First-principles data

Formula; Symmetry; Case; Method; Result
Hg2SSe; P3m1, No. 156; -; PBEsol; "density 7.854 g/cm3; mean nearest-neighbour distance 2.573 Å; cell parameter a 4.243 Å; length of lattice vector c 6.947 Å; d_min(Hg–any atom) 2.545 Å"
Ca2AuGa3; Cm; -; SG4; electronic density of states near the Fermi level (within about 0.2 eV) 0.424 states/eV per atom
Rh2Ga2Ge; P-3m1, No. 164; -; r2SCAN+D3(BJ)-ATM; computed band gap Eg 0.0 eV
InPO4; I-4; on the lattice of GaPO4; HSE06; computed minimum direct band gap 5.960 eV